DFT results

HSE06 run on As2OS2 (P1, triclinic) finished: calculated bandgap energy = 1.81 eV
HSE06 run on C5H6ClN3 (P21/c, monoclinic) finished: calculated bandgap energy = 4.22 eV
HSE06 run on Li2MgPuSe4 (P2/m, monoclinic) finished: calculated bandgap energy = 1.17 eV
GW (G₀W₀@r2SCAN) run on HfZr3O8 (P1, triclinic) finished: calculated bandgap energy = 5.89 eV
r2SCAN+U run on Sr2YMn3O8 (P4/mmm, tetragonal) finished: calculated bandgap energy = 0.00 eV
r2SCAN+rVV10 run on CsBa2Br5 (P21/c, monoclinic) finished: calculated bandgap energy = 4.96 eV
HSE06 run on MgV4S8 (R-3m, rhombohedral) finished: calculated bandgap energy = 0.00 eV
HSE06 run on Cm4O3Br4 (Pmm2, orthorhombic) finished: calculated bandgap energy = 1.18 eV
HSE06 run on Nd3VO4Se3 (Pm, monoclinic) (remark: 4f levels left out) finished: calculated bandgap energy = 1.93 eV
HSE06 run on Co2GeTa4Se12 (C2/m, monoclinic) finished: calculated bandgap energy = 0.00 eV
HSE06 run on KNa2SnF8 (P2/m) finished: calculated bandgap energy = 4.46 eV
HSE06 run on Np2AmO6 (P-3m1, trigonal) finished: calculated bandgap energy = 0.00 eV
HSE06 run on SrAg2HfF8 (Pmmm) finished: calculated bandgap energy = 4.46 eV
HSE06 run on Ba2BiCu3O6 (P4/mmm) finished: calculated bandgap energy = 2.07 eV
r2SCAN+rVV10 run on Rb6US6 (R-3, rhombohedral) finished: calculated bandgap energy = 1.23 eV
HSE06 run on In3HfF9 (Cc, monoclinic) finished: calculated bandgap energy = 2.99 eV